{"formula": "BiNbSe4", "sg": "P-6m2, No. 187", "case": "biaxial ε_∥ = -1.2%, (0001) plane", "xc": "PBE", "average DOS within approximately ±0.2 eV of the Fermi level [states/eV per atom]": 0.830}
{"formula": "AlInNSb", "sg": "R3m, No. 160", "case": "uniaxial strain ∥ [1-100]: -2.25%, transverse dimensions constant", "xc": "PBE", "average DOS within approximately ±0.2 eV of the Fermi level [states/eV per atom]": 0.243, "stress along the uniaxial loading direction (positive for tension) [GPa]": -1.914}
{"formula": "BiNb6Sb", "sg": "Pm-3, No. 200", "case": "[001]–[110] shear strain: +4.5%", "xc": "PBEsol", "average DOS within approximately ±0.2 eV of the Fermi level [states/eV per atom]": 0.516, "E_strain [meV per atom]": 8.393, "shear stress [GPa]": 3.172}
{"formula": "CoNi2Si6", "sg": "Immm, No. 71", "case": "(001) plane strained biaxially by -1.5%, remaining dimensions unchanged", "xc": "PBEsol", "average DOS within approximately ±0.2 eV of the Fermi level [states/eV per atom]": 0.134, "E_strain [meV per atom]": 7.704, "avg. in-plane stress (+ = tension) [GPa]": -6.768}
{"formula": "NbS2", "case": "sheet", "xc": "PBE", "average DOS within approximately ±0.2 eV of the Fermi level [states/eV per atom]": 0.624, "in-plane ⟨Y_2D⟩ [N/m]": 85.78}
{"formula": "AgAu2Sn", "sg": "F-43m", "xc": "PBE", "average DOS within approximately ±0.2 eV of the Fermi level [states/eV per atom]": 0.276, "⟨v_F⟩ [10⁵ m/s]": 9.365}
{"formula": "O6RuSr2Ti", "sg": "P4/mmm, No. 123", "xc": "RPBE", "average DOS within approximately ±0.2 eV of the Fermi level [states/eV per atom]": 0.360}
{"formula": "CrFeNiZn", "sg": "P4mm", "xc": "PW91", "average DOS within approximately ±0.2 eV of the Fermi level [states/eV per atom]": 0.936, "⟨v_F⟩ [10⁵ m/s]": 2.362, "spin polarisation in the vicinity of the Fermi level [%]": -23.18, "maximum atom-resolved spin moment [μB]": 3.329}
{"formula": "SiTeZr", "sg": "P4/nmm, No. 129", "xc": "AM05", "average DOS within approximately ±0.2 eV of the Fermi level [states/eV per atom]": 0.252}
{"formula": "Ag3Au3Sn2", "sg": "P-6m2, No. 187", "xc": "PBEsol", "average DOS within approximately ±0.2 eV of the Fermi level [states/eV per atom]": 0.264}
{"formula": "SiTi", "sg": "Cmmm, No. 65", "xc": "PBE", "average DOS within approximately ±0.2 eV of the Fermi level [states/eV per atom]": 0.542, "⟨v_F⟩ [10⁵ m/s]": 4.408}
{"formula": "Ni5Pd3", "sg": "I4/mmm, No. 139", "xc": "vdW-DF-C09", "average DOS within approximately ±0.2 eV of the Fermi level [states/eV per atom]": 1.716, "spin polarisation in the vicinity of the Fermi level [%]": -79.42, "maximum atom-resolved spin moment [μB]": 0.792}